Simulation summary

compound & symmetry & case & functional & remark & segregation energy (on the site nearest the fault plane, negative if bound) [eV] \\
\hline
Al & Fm$\bar{3}$m, #225 & Al-site Bi at the (111) ISF & PBEsol on rescaled r2SCAN geometries (VASP) & not checked against measurements & -0.156 \\